DFT results

B2GP-PLYP-D3(BJ)//ωB97X-D3(BJ) gives the gas-phase dissociative ionization e⁻ + NEtMe2 → NMe2⁺ + C2H5 + 2 e⁻ (parent molecule: ethyldimethylamine) (remark: this method's mean absolute error is over its lab check's limit; a ground state's spin is unsure; the ion is taken intact, though it has a lower isomer) a thermochemical threshold energy at 0 K of 11.99 eV.
DD-PBE0 gives N_O in amorphous In-Ga-Zn-O (In:Ga:Zn = 3:1:2) (at an O site originally bonded to Zn at 1.94 Å, Ga at 1.95 Å, Zn at 2.06 Å, In at 2.24 Å) (remark: a learned potential made the glass; not checked against measurements, and a related check on crystals missed; a single hole may be bound too weakly; one site in one model; may include the glass's own relaxation) a transition level below conduction band (+1/0) of 0.56 eV, a transition level below conduction band (0/-1) of 1.60 eV, a transition level above valence band (+1/0) of 2.31 eV and a transition level above valence band (0/-1) of 1.26 eV.
ωB97M-V/SMD//B3LYP-D4 gives the aqueous cleavage of the Si-O bond of Si(CH3)3-OSi(OH)3 (a cluster model of a silylated oxide or low-k film) by HCl (3 further explicit waters, etchant at 1 mol/L, its parts already together, direct path with no adduct) (remark: this method missed its lab check; the change with temperature is unreliable) a Gibbs energy barrier at 80 °C (largest rise from the reactants or any minimum reached first) of 105.3 kJ/mol and a log10 of the Eyring rate per bond in s⁻¹ (80 °C, 1 mol/L of preassociated etchant) of -2.7.
r2SCAN + Boltzmann transport with a constant mean free path predicts that Heusler LuPd2In (r2SCAN structure) (remark: not checked against measurements) has a transverse orbital magnetoresistance Δρ/ρ (averaged over three axes, with field times mean free path at 100 T nm) of 1.1 %, a transverse orbital magnetoresistance Δρ/ρ (averaged over three axes, with field times mean free path at 1000 T nm) of 31 %, a longitudinal orbital magnetoresistance Δρ/ρ (averaged over three axes, with field times mean free path at 100 T nm) of 0.39 % and a longitudinal orbital magnetoresistance Δρ/ρ (averaged over three axes, with field times mean free path at 1000 T nm) of 10 %.
harmonic transition-state theory on optB88-vdW//rev-vdW-DF2 predicts that the reaction CH3* + O* → CH2* + OH* on the W(110) surface (remark: the same calculation in rev-vdW-DF2 missed its lab check on barriers) has a log10 of the forward rate constant in s⁻¹ (200 °C, per site at unit coverages) of -1.4, a log10 of the forward rate constant in s⁻¹ (300 °C, per site at unit coverages) of 1.1, a log10 of the forward rate constant in s⁻¹ (400 °C, per site at unit coverages) of 2.9 and a log10 of the backward rate constant in s⁻¹ (300 °C, per site at unit coverages) of 8.5.
DD-r2SCAN + one-dimensional multiphonon theory with HSE06 coupling predicts that Mn on Ge's site in diamond-cubic Ge in Fd-3m (net spin 4 μB at charge -1 and 5 μB at charge -2) (remark: from an extrapolated curve; other routes probably dominate; such values missed their lab check badly, and real capture can be far faster) has a direct multiphonon capture cross-section at 300 K (hole capture at charge -2) of 6.4e-24 cm².
ωB97M-V without VV10//ωB97X-D3(BJ) predicts that gaseous Fe(allyl)2 (name: bis(allyl)iron) has a dipole moment of 0.66 D.
HISS gives interstitial F in a non-crystalline In-Ga-Zn mixed oxide (In:Ga:Zn = 2:1:3 by moles of metal) (at a site where it rests at charge -1 as a fluoride ion, with F bonded to In at 2.15 Å, In at 2.17 Å, In at 2.62 Å, Fermi level at the conduction band minimum, against ½F2) (remark: a learned potential made the glass; not checked against measurements; one site in one model) a formation energy (charge -1) of -4.08 eV.
r2SCAN on r2SCAN+rVV10 geometries predicts that a P atom (bonded to 3 H, and to Si of the surface) of intact adsorbed PH3 on pristine β-Si3N4(0001) (coverage 0.67 per nm²) (remark: the surface is metastable, as it has a lower form; at best metastable, as a reacted form is lower) has a Bader charge of P (ground state) of 1.41 e, a Bader charge of P (with the core hole, counting its charge) of 0.12 e and an adsorbate's gain of Bader electrons with the core hole (which overstates the charge transfer) of 0.34.
rev-vdW-DF2 predicts that the elementary step COH* → OH* + C* on the silicon-terminated (011) surface of IrSi (indexed with b < a < c) (remark: this method missed its lab check) has an activation barrier from the adsorbed reactant of 0.96 eV.
r2SCAN molecular dynamics predicts that a recoiling O atom in Al2O3 (corundum structure, bonded to 4 Al, 190-atom cell at 0 K, kicked along [-0.2 -0.8 1 -0.17], 61° from pointing at a bonded neighbour, on a line that passes 0.9 Å from the Al atom 3.1 Å ahead, one trajectory after a recoil of 24.8 eV) has a kinetic energy of the struck atom (at 2.62 fs) of 23.30 eV, a kinetic energy of the struck atom (at 3.97 fs) of 21.61 eV, a kinetic energy of the struck atom (at 6.12 fs) of 18.15 eV, a kinetic energy of the struck atom (at 8.5 fs) of 13.52 eV, a kinetic energy of the struck atom (at 12.48 fs) of 6.75 eV and a kinetic energy of the struck atom (at 18.43 fs) of 3.02 eV.
HSE06 (partly with r2SCAN force constants) + T-matrix and Boltzmann transport gives N on O's site in ZnInGaO4 in R3m (ordered model, (3 Ga + 1 Zn)-coordinated O site, charge -1, no free-carrier scattering, 1e20 defects/cm³, averaged over directions) (remark: the same calculation in r2SCAN missed its lab check on dopants that give free carriers; the defect's scattering is probably a little low; the real, disordered material conducts heat much less well) a lattice thermal conductivity at 300 K (with only the defect's force-constant change) of 24.4 W/(m K).
HISS predicts that O-vacancy defect near the interface of an amorphous HfO2 film on amorphous In3GaZn2O8 (1.2 Å into the amorphous In3GaZn2O8 from interface 1) (remark: one site in one model; the glass itself may hold the carrier; the defect moves or rebonds away from this site; a lower structure may be missing; the same calculation in HSE06 missed its lab check) has a transition level above valence band of amorphous In3GaZn2O8 (+2/0) of 2.86 eV.
rev-vdW-DF2 gives the reaction MoOF4(g) + 3 CO(g) → Mo(s) + 2 CF2O(g) + CO2(g) (remark: this method missed its lab check, putting depositions too far uphill) an electronic reaction energy of 0.50 eV, a reaction free energy with each gas at 1 bar (200 °C) of 1.58 eV, a reaction free energy with each gas at 1 bar (300 °C) of 1.77 eV and a reaction free energy with each gas at 1 bar (400 °C) of 1.96 eV.
r²SCAN predicts that N_O in amorphous In-Ga-Zn-O (In:Ga:Zn = 2:1:2) (at an O site originally bonded to Zn at 1.97 Å, In at 2.04 Å, In at 2.09 Å) (remark: a learned potential made the glass; not checked against measurements, and a related check on crystals missed; the RPA puts such levels lower in energy; one site in one model; in a larger cell the conduction band may take its electrons) has a transition level below conduction band (+1/-1) of 0.22 eV.
HISS predicts that a doubly H-occupied O vacancy in amorphous indium gallium zinc oxide (In:Ga:Zn = 1:4:1) (mean over sites, Fermi level at the conduction band minimum, against ½O2 and ½H2) (remark: a learned potential made the glass; not checked against measurements) has a formation energy (charge +2) of 4.68 eV and a formation energy (charge 0) of 4.26 eV.